Simulation summary

According to HSE06 on r²SCAN geometries, a Ga atom (neighbours O at 1.84, 1.86, 1.91 and 1.94 Å; nearest metal Ga at 2.81 Å; 4.01 Å from the defect) at an O vacancy holding two H (charge +1; as H2; the missing O was bonded to 1 Ga and 2 Zn; nearest metals Ga at 1.8 Å, Zn at 2.6 Å, Zn at 2.8 Å, In at 3.1 Å and Ga at 3.7 Å) in underdense amorphous InGaZnO4 of density 4.75 g/cm³ (remark: a learned potential made the glass; the structure isn't a minimum in HSE06; this form is never the stable one in HSE06) has a s-projected atomic spin population (PAW sphere) of 0.002 electrons, a p-projected spin density integrated over the atomic PAW sphere of -0.001 electrons and a d-projected spin population within the atomic PAW sphere of 0.002 electrons.